DFT results

Calculations on Rb$_2$HgBr$_3$Cl (space group Immm, #71) with r2SCAN+rVV10 yield a Cl quadrupolar coupling magnitude of 25.9 MHz and a highest nuclear quadrupole resonance frequency of chlorine of 13.0 MHz.
With r²SCAN, we obtain for HfCr$_3$Ge$_2$ (space group P6$_3$/mmc, #194) a Ge quadrupolar coupling magnitude of 23.5 MHz and a highest nuclear quadrupole resonance frequency of germanium of 3.92 MHz.
Calculations on AlSbTe$_3$ (space group P2$_1$/m, #11) with r2SCAN+rVV10 yield a Sb quadrupolar coupling magnitude of 65.0 MHz and a highest nuclear quadrupole resonance frequency of antimony of 19.3 MHz.
Calculations on MnGeO$_4$ (space group I4$_1$md, #109) with r2SCAN+U yield a Ge quadrupolar coupling magnitude of 13.8 MHz and a highest nuclear quadrupole resonance frequency of germanium of 2.25 MHz.
Calculations on Hf$_6$ZnAs$_2$ (space group P$\bar{6}$2m, #189) with r²SCAN yield an As quadrupolar coupling magnitude of 5.77 MHz and a highest nuclear quadrupole resonance frequency of arsenic of 2.89 MHz.
Calculations on LaCo$_2$In (space group Pmma, #51) with r²SCAN yield an In quadrupolar coupling magnitude of 75.0 MHz and a highest nuclear quadrupole resonance frequency of indium of 12.5 MHz.
Calculations on C20H10Cl2N2O2 (space group P-1) with r2SCAN+rVV10 yield a N quadrupolar coupling magnitude of 3.15 MHz, a highest nuclear quadrupole resonance frequency of nitrogen of 2.66 MHz, an electric field gradient V$_{zz}$ at Cl of 35.1 ×10²¹ V/m², an EFG asymmetry (Cl) of 0.09, a Cl quadrupolar coupling magnitude of 69.4 MHz and a highest nuclear quadrupole resonance frequency of chlorine of 34.7 MHz.
With r²SCAN, we obtain for La$_2$Mg$_3$Ga$_2$ (space group C2/m, #12) a Ga quadrupolar coupling magnitude of 37.0 MHz and a highest nuclear quadrupole resonance frequency of gallium of 18.5 MHz.
Calculations on K$_2$MnHf$_2$Se$_6$ (space group C2/m, #12) with r2SCAN+rVV10 yield a Mn quadrupolar coupling magnitude of 1.53 MHz, a highest nuclear quadrupole resonance frequency of manganese of 0.450 MHz, an electric field gradient V$_{zz}$ at Hf of -2.17 ×10²¹ V/m², an EFG asymmetry (Hf) of 0.30, a Hf quadrupolar coupling magnitude of 177 MHz and a highest nuclear quadrupole resonance frequency of hafnium of 37.6 MHz.
With r2SCAN+rVV10, we obtain for monoclinic UCu<sub>2</sub>K<sub>2</sub>Se<sub>4</sub> (space group No. 12) a Cu quadrupolar coupling magnitude of 6.78 MHz and a highest nuclear quadrupole resonance frequency of copper of 3.80 MHz.
With r²SCAN, we obtain for Au1 O6 Rh1 Te1 (space group No. 163) an O quadrupolar coupling magnitude of 8.49 MHz and a highest nuclear quadrupole resonance frequency of oxygen of 2.49 MHz.
Calculations on ordered Ta$_{0.5}$Nb$_{0.5}$Sn$_2$ (space group I4/mcm, #140) with r²SCAN yield a Nb quadrupolar coupling magnitude of 65.3 MHz, a highest nuclear quadrupole resonance frequency of niobium of 10.9 MHz, an electric field gradient V$_{zz}$ at Sn of -20.0 ×10²¹ V/m² and an EFG asymmetry (Sn) of 0.20.
With r2SCAN+rVV10, we obtain for Na$_3$Bi$_2$MnSe$_6$ (space group P$\bar{1}$, #2) a Mn quadrupolar coupling magnitude of 11.4 MHz and a highest nuclear quadrupole resonance frequency of manganese of 3.42 MHz.
With r²SCAN, we obtain for EuNi$_2$Ge$_2$ (space group I4/mmm, #139) a Ni quadrupolar coupling magnitude of 0.201 MHz, a highest nuclear quadrupole resonance frequency of nickel of 0.101 MHz, an electric field gradient V$_{zz}$ at Ge of 9.27 ×10²¹ V/m², an EFG asymmetry (Ge) of 0.00, a Ge quadrupolar coupling magnitude of 43.9 MHz and a highest nuclear quadrupole resonance frequency of germanium of 7.32 MHz.
Calculations on CsRb$_2$OCl (space group Amm2, #38) with r2SCAN+rVV10 yield an O quadrupolar coupling magnitude of 0.892 MHz and a highest nuclear quadrupole resonance frequency of oxygen of 0.265 MHz.
Calculations on ZnScCrS4 (space group Imma) with r²SCAN yield a Sc quadrupolar coupling magnitude of 4.47 MHz, a highest nuclear quadrupole resonance frequency of scandium of 0.860 MHz, an electric field gradient V$_{zz}$ at Cr of -1.16 ×10²¹ V/m², an EFG asymmetry (Cr) of 0.16, a Cr quadrupolar coupling magnitude of 4.22 MHz and a highest nuclear quadrupole resonance frequency of chromium of 2.12 MHz.
With r²SCAN, we obtain for Ti2MnPt9 (space group P4/mmm) a Mn quadrupolar coupling magnitude of 7.18 MHz and a highest nuclear quadrupole resonance frequency of manganese of 2.15 MHz.
With r²SCAN, we obtain for La2CoGe (space group P21/m) a Ge quadrupolar coupling magnitude of 3.04 MHz and a highest nuclear quadrupole resonance frequency of germanium of 0.501 MHz.
With r²SCAN, we obtain for CaPd$_2$Al (space group Pmmn, #59) a Pd quadrupolar coupling magnitude of 128 MHz, a highest nuclear quadrupole resonance frequency of palladium of 36.2 MHz, an electric field gradient V$_{zz}$ at Al of 2.63 ×10²¹ V/m², an EFG asymmetry (Al) of 0.29, an Al quadrupolar coupling magnitude of 9.33 MHz and a highest nuclear quadrupole resonance frequency of aluminum of 2.75 MHz.
With r²SCAN, we obtain for TiCu8Zn2 (space group C2/m) a Zn quadrupolar coupling magnitude of 2.74 MHz and a highest nuclear quadrupole resonance frequency of zinc of 0.731 MHz.
With r²SCAN, we obtain for Al₃CuIrRhHf₃ (space group P-6, #174) an Al quadrupolar coupling magnitude of 5.90 MHz and a highest nuclear quadrupole resonance frequency of aluminum of 1.58 MHz.
With r2SCAN+rVV10, we obtain for C$_8$H$_{10}$CoN$_4$O$_6$S$_2$ (space group P$\bar{1}$, #2) a S quadrupolar coupling magnitude of 34.7 MHz and a highest nuclear quadrupole resonance frequency of sulfur of 17.9 MHz.
With r²SCAN, we obtain for ScHfZr (space group I4mm, #107) a Hf quadrupolar coupling magnitude of 399 MHz, a highest nuclear quadrupole resonance frequency of hafnium of 85.5 MHz, an electric field gradient V$_{zz}$ at Zr of -4.13 ×10²¹ V/m², an EFG asymmetry (Zr) of 0.00, a Zr quadrupolar coupling magnitude of 17.6 MHz and a highest nuclear quadrupole resonance frequency of zirconium of 5.28 MHz.
Calculations on Sr$_2$BiSb$_2$ (space group Immm, #71) with r2SCAN+rVV10 yield a Bi quadrupolar coupling magnitude of 1285 MHz, a highest nuclear quadrupole resonance frequency of bismuth of 210 MHz, an electric field gradient V$_{zz}$ at Sb of 35.0 ×10²¹ V/m², an EFG asymmetry (Sb) of 0.90, a Sb quadrupolar coupling magnitude of 460 MHz and a highest nuclear quadrupole resonance frequency of antimony of 124 MHz.